Simulation summary

## near-interface Ga dangling bond with three As back-bonds at Al2O3/In0.5Ga0.5As(110), 1.1 Å into the In0.5Ga0.5As from interface 1, the upper (110) face of In0.5Ga0.5As against Al2O3, Fermi level at the VBM of In0.5Ga0.5As, against H2 molecules
HISS results
remark: one site in one model; not checked against measurements
defect formation energy from the H-passivated site, charge state +1: -0.39 eV
defect formation energy from the H-passivated site, charge state 0: 0.79 eV